compound  space group  case  theory  median speed of heat-carrying phonons along the highest-κ direction [km s⁻¹]  median τ of heat-carrying phonons along the κ_max direction [ps]
HgMgS2  Cm  temperature: 300 K  r2SCAN  2.1  3.3